When the Mg-Fe pair (Mg$_{\mathrm{Ga}}$–Fe$_{\mathrm{Ga}}$) in alpha-GaN (Cs-symmetric defect, net charge -1) is calculated with PBEsol at r2SCAN's lattice, the mean Mg–N distance (defect Mg to 4 N neighbours) is 2.042 Å.